Cr2Rh3Pt4 [C2/m] by vdW-DF-cx (remark: not the ground state) -> net spin moment 0.37 μ_B/atom
Ti4CoBi2 (101) [I4/mcm], 6.5-Å-thick slab by HSEsol -> DOS near E_F (about ±0.2 eV) 0.579 states/eV per atom
Ir2Co4Pt [Imm2] by PET-OMat-S (machine-learned potential) (remark: without LO-TO splitting) -> top zone-centre optical mode 229 cm-1
Ag2InGaTe4 (100) [I-42m], 12.5-Å-thick slab by WC -> electron affinity (EA) 3.90 eV
Ni6In2SnSb [P2], Al substituting for In (Al_{In}) (site 2 of 2), substitution level 1/6 by DFT-PBEsol -> substitution energy E_sub -0.40 eV
CaLa2SnN [P2/m], Ti substituting for Sn (Ti_{Sn}), substitution level 1/6 by DFT (r2SCAN) -> a-axis length 4.948 Å, cell parameter along the b axis 5.116 Å, c-axis length 5.109 Å, mean distance between the dopant and its 12 nearest neighbours 3.545 Å, relative change in mean atomic volume 0.701 %
Ti5WGe2Si2 (100) [Cmmm], 3.5-Å-thick slab by DFT (r2SCAN) -> E_surf 1.82 J/m2
NbTa8 [I4/mmm] by TPSS -> DOS near E_F (about ±0.4 eV) 1.351 states/eV per atom